Calculated properties

a-SiO2 (4.1 OH/nm²), reaction BuSH → SBu* + H* (by S-H scission, opening one of the surface's Si-O bonds; BuSH = butanethiol), supercell area 1.45 nm², p_gas = 10 Pa / transition-state theory on r2SCAN+rVV10 (remark: this method missed its lab check on sticking probabilities; a lower path may exist; one patch of a glass that a learned potential made; the slab has a lower form; with estimated vibrations) / log₁₀ of the Arrhenius prefactor for the surface reaction starting from the adsorbed state, in s⁻¹, at 250 °C: 11.9 / common logarithm of the forward reaction rate coefficient (per second, from the adsorbed state) at 250 °C: -2.7
amorphous phase of InGaZnO4 (270 K/ps quench), O atom (bonded to 2 In, 1 Ga and 1 Zn at 1.90 to 2.23 Å), non-defective cell, melt-quench realization 1 / HSE06 on r2SCAN geometries (remark: such values missed their lab check; a learned potential made the glass) / C_Q(¹⁷O): 2.30 MHz
monoclinic HfO2, Hf-site La, global-minimum configuration found for each charge state / HSE06 (remark: not checked against measurements) / algebraically smallest eigenvalue of Pij, the elastic dipole tensor, in the -1 charge state with EF at the valence-band edge (positive if the crystal expands): 14.1 eV / second-largest principal value of the elastic dipole tensor Pij at q = -1 with the Fermi level at the valence band edge (positive sign for expansion): 19.6 eV / highest elastic dipole principal value for the defect with charge -1, Fermi level at the top of the valence band (expansion positive): 25.4 eV
bare Ru(0001), reaction HfCp(NMe2)3 → C11H22HfN3* + H* (by C-H scission; HfCp(NMe2)3 = (cyclopentadienyl)tris(dimethylamido)hafnium) at a full inhibitor layer of 1,3-dimethylimidazol-2-ylidene (bound by IMe → C5H7N2* + ½ H2; 3.8 per nm²), less one molecule per cell,, 1.57 nm² cell, gas at 10 Pa / transition-state theory on r2SCAN+rVV10 (remark: not checked against measurements; a product has no bond to the surface, and might desorb; assumes that the H is carried off; with estimated vibrations) / base-10 logarithm of the per-site net rate in s⁻¹ at 150 °C, assuming no competing reactions: -10.1 / base-10 logarithm of the per-site net rate in s⁻¹ at 250 °C, assuming no competing reactions: -9.5 / base-10 logarithm of the per-site net rate in s⁻¹ at 350 °C, assuming no competing reactions: -9.1